We ran PBE+D3(BJ) on AlCdZn (P4mm) (-1% uniaxial strain along [110]) and found that its atomic volume is 18.2 A^3/atom.

When NbHfSr2O6 (P4/mmm) is calculated with DFT-LDA, the atomic volume is 13.1 A^3/atom.

When RuOsAs4 (P2/m) (-1.5% uniaxial strain along [001]) is calculated with HSE (remark: doubtful: the step to a band edge, which was taken from another method's bands, may not hold here), the calculated E_g^dir is 1.535 eV.

We ran PBE+D3(BJ) on a two-dimensional crystal of ZnCl2 (zinc chloride) and found that its E_vac − E_CBM is 3.28 eV.